When HfO2:In (Pca2₁, 6.25% cation-site substitution, 1.56% of O sites vacant for charge balance) (epitaxial constraint: polar phase (001), biaxial strain +2%, orientation of lowest energy for this phase, 1 SQS, Hf30In2O63) is calculated with HSE06 on r2SCAN+rVV10 geometries (remark: not checked against measurements), the energy relative to the polar Pca21 film is -11.6 meV per formula unit.
We ran r2SCAN+rVV10 on tetragonal Hf0.5Zr0.5O2 in P42/nmc with non-compensating O vacancies at 3.12% of the O sites (epitaxial constraint: polar phase (111), biaxial strain 0%, orientation of lowest energy for this phase, 1 SQS, Hf16Zr16O62) (remark: this method missed its lab check) and found that its energy relative to the polar Pca21 film is 44.0 meV per formula unit.
We ran LDA on antipolar orthorhombic (Pbca) HfO2 with Gd on 12.5% of the cation sites and compensating vacancies on 3.12% of the O sites (clamped to the polar phase's (111) plane at +2% biaxial strain, in its own lowest orientation, one quasi-random Hf28Gd4O62 cell) (remark: not checked against measurements) and found that its energy relative to the polar Pca21 film is -10.3 meV per formula unit.
When the P21/c monoclinic phase of Hf0.5Zr0.5O2 with Sr dopants at 6.25% of cation sites and charge-neutralizing O vacancies at 3.12% of sites (epitaxial constraint: polar phase (001), biaxial strain 0%, orientation of lowest energy for this phase, 1 SQS, Hf15Zr15Sr2O62) is calculated with PBEsol (remark: not checked against measurements), the energy relative to the polar Pca21 film is -25.5 meV per formula unit.
We ran LDA on the antipolar Pbca phase of Hf0.5Zr0.5O2 with Sr substituted on 3.12% of the cation sites and 1.56% of the O sites vacant for charge compensation (epitaxial constraint: polar phase (111), biaxial strain -3%, orientation of lowest energy for this phase, 1 SQS, Zr16Hf15SrO63) (remark: not checked against measurements) and found that its energy relative to the polar Pca21 film is -27.9 meV per formula unit.
When antipolar o-Hf0.5Zr0.5O2 (Pbca) with Sn substituted at 6.25% of the cation sites (epitaxial constraint: polar phase (001), biaxial strain 0%, orientation of lowest energy for this phase, 1 SQS, Hf15Zr15Sn2O64) is calculated with HSE06 on r2SCAN+rVV10 geometries (remark: not checked against measurements), the energy relative to the polar Pca21 film is -5.6 meV per formula unit.
We ran LDA on the antipolar Pbca phase of HfO2 with La substituted on 6.25% of the cation sites and 1.56% of the O sites vacant for charge compensation (epitaxial constraint: polar phase (111), biaxial strain -1%, orientation of lowest energy for this phase, 1 SQS, Hf30La2O63) (remark: not checked against measurements) and found that its energy relative to the polar Pca21 film is -9.7 meV per formula unit.
We ran LDA on tetragonal (P42/nmc) HfO2 with Lu on 6.25% of the cation sites and compensating vacancies on 1.56% of the O sites (clamped to the polar phase's (111) plane at -2% biaxial strain, in its own lowest orientation, one quasi-random Hf30Lu2O63 cell) (remark: the same calculation in r2SCAN+rVV10 missed its lab check; the tetragonal cell is distorted, and is tetragonal only on average) and found that its energy relative to the polar Pca21 film is 14.4 meV per formula unit.
When the P21/c monoclinic phase of HfO2 with Ba dopants at 6.25% of cation sites and charge-neutralizing O vacancies at 3.12% of sites (epitaxial constraint: polar phase (001), biaxial strain 0%, orientation of lowest energy for this phase, 1 SQS, Hf30Ba2O62) is calculated with r2SCAN+rVV10 (remark: not checked against measurements), the energy relative to the polar Pca21 film is 29.8 meV per formula unit.
We ran LDA on antipolar orthorhombic (Pbca) ZrO2 with In on 6.25% of the cation sites and compensating vacancies on 1.56% of the O sites (clamped to the polar phase's (001) plane at +2% biaxial strain, in its own lowest orientation, one quasi-random Zr30In2O63 cell) (remark: not checked against measurements) and found that its energy relative to the polar Pca21 film is -21.5 meV per formula unit.
We ran PBEsol on tetragonal (P42/nmc) HfO2 with uncompensated vacancies on 3.12% of the O sites (clamped to the polar phase's (001) plane at -2% biaxial strain, in its own lowest orientation, Hf32O62 cell) (remark: the same calculation in r2SCAN+rVV10 missed its lab check) and found that its energy relative to the polar Pca21 film is 61.8 meV per formula unit.
We ran r2SCAN on the antipolar Pbca phase of HfO2 with Ca substituted on 6.25% of the cation sites and 3.12% of the O sites vacant for charge compensation (epitaxial constraint: polar phase (001), biaxial strain 0%, orientation of lowest energy for this phase, 1 SQS, Hf30Ca2O62) (remark: not checked against measurements) and found that its energy relative to the polar Pca21 film is -15.8 meV per formula unit.
When the antipolar Pbca phase of Hf0.5Zr0.5O2 with Be substituted on 3.12% of the cation sites and 1.56% of the O sites vacant for charge compensation (epitaxial constraint: polar phase (001), biaxial strain +2%, orientation of lowest energy for this phase, 1 SQS, Zr16Hf15BeO63) is calculated with r2SCAN+rVV10 (remark: not checked against measurements), the energy relative to the polar Pca21 film is -21.7 meV per formula unit.
When the P21/c monoclinic phase of HfO2 with Sr dopants at 6.25% of cation sites and charge-neutralizing O vacancies at 3.12% of sites (epitaxial constraint: polar phase (001), biaxial strain 0%, orientation of lowest energy for this phase, 1 SQS, Hf30Sr2O62) is calculated with r2SCAN+rVV10 (remark: not checked against measurements), the energy relative to the polar Pca21 film is 6.3 meV per formula unit.
When the antipolar Pbca phase of Hf0.5Zr0.5O2 with La substituted on 12.5% of the cation sites and 3.12% of the O sites vacant for charge compensation (epitaxial constraint: polar phase (111), biaxial strain +2%, orientation of lowest energy for this phase, 1 SQS, Hf14Zr14La4O62) is calculated with r2SCAN+rVV10 (remark: not checked against measurements; the polar phase is strongly distorted), the energy relative to the polar Pca21 film is -1.1 meV per formula unit.
When the tetragonal (P42/nmc) phase of Hf0.5Zr0.5O2 doped with Ca on 6.25% of cation sites, with 3.12% of the O sites vacant for charge compensation (epitaxial constraint: polar phase (111), biaxial strain +2%, orientation of lowest energy for this phase, 1 SQS, Hf15Zr15Ca2O62) is calculated with HSE06 on r2SCAN+rVV10 geometries (remark: the same calculation in r2SCAN+rVV10 missed its lab check; the tetragonal cell is distorted, and is tetragonal only on average), the energy relative to the polar Pca21 film is -24.2 meV per formula unit.
When antipolar orthorhombic (Pbca) ZrO2 with Ga on 12.5% of the cation sites and compensating vacancies on 3.12% of the O sites (clamped to the polar phase's (001) plane at 0% biaxial strain, in its own lowest orientation, one quasi-random Zr28Ga4O62 cell) is calculated with PBEsol (remark: not checked against measurements; the polar phase is strongly distorted), the energy relative to the polar Pca21 film is 30.6 meV per formula unit.
We ran PBEsol on antipolar orthorhombic (Pbca) ZrO2 with Gd on 12.5% of the cation sites and compensating vacancies on 3.12% of the O sites (clamped to the polar phase's (111) plane at +2% biaxial strain, in its own lowest orientation, one quasi-random Zr28Gd4O62 cell) (remark: not checked against measurements; the polar phase is strongly distorted; a more distorted form of the stress-free polar phase is lower) and found that its energy relative to the polar Pca21 film is -19.5 meV per formula unit.
We ran r2SCAN+rVV10 on polar orthorhombic (Pca21) ZrO2 with Er on 6.25% of the cation sites and compensating vacancies on 1.56% of the O sites (clamped to the polar phase's (111) plane at -2% biaxial strain, in its own lowest orientation, one quasi-random Zr30Er2O63 cell) (remark: not checked against measurements) and found that its energy relative to the polar Pca21 film is -0.6 meV per formula unit.
When the P21/c monoclinic phase of ZrO2 with La dopants at 6.25% of cation sites and charge-neutralizing O vacancies at 1.56% of sites (epitaxial constraint: polar phase (111), biaxial strain 0%, orientation of lowest energy for this phase, 1 SQS, Zr30La2O63) is calculated with r2SCAN+rVV10 (remark: not checked against measurements; the monoclinic phase is strongly distorted), the energy relative to the polar Pca21 film is 59.4 meV per formula unit.
We ran LDA on the antipolar o-phase (Pbca) of ZrO2 in which N replaces 3.12% of the host anions and charge-balancing vacancies take up 1.56% of the O sublattice (in-plane lattice fixed to that of the (111)-oriented polar phase under -2% biaxial strain, own lowest-energy orientation, Zr32O61N2 supercell) (remark: not checked against measurements) and found that its energy relative to the polar Pca21 film is -11.5 meV per formula unit.
We ran PBEsol on the P21/c monoclinic phase of ZrO2 with Sc dopants at 12.5% of cation sites and charge-neutralizing O vacancies at 3.12% of sites (epitaxial constraint: polar phase (001), biaxial strain +2%, orientation of lowest energy for this phase, 1 SQS, Zr28Sc4O62) (remark: not checked against measurements; the polar phase is strongly distorted) and found that its energy relative to the polar Pca21 film is -75.2 meV per formula unit.
When monoclinic (P21/c) ZrO2 (clamped to the polar phase's (011) plane at -2% biaxial strain, in its own lowest orientation) is calculated with r2SCAN+rVV10 (remark: not checked against measurements), the energy relative to the polar Pca21 film is -31.6 meV per formula unit.
We ran LDA on antipolar orthorhombic (Pbca) Hf0.5Zr0.5O2 with Zn on 3.12% of the cation sites and compensating vacancies on 1.56% of the O sites (clamped to the polar phase's (111) plane at +2% biaxial strain, in its own lowest orientation, one quasi-random Zr16Hf15ZnO63 cell) (remark: not checked against measurements) and found that its energy relative to the polar Pca21 film is 0.3 meV per formula unit.